Q: What does HSE06 hybrid DFT give for the orthorhombic GdNiO3 (100) surface (8.2 Å slab) (remark: doubtful: the result may owe much to the strain of another method's geometry)?
A: The computed band gap is 0.55 eV.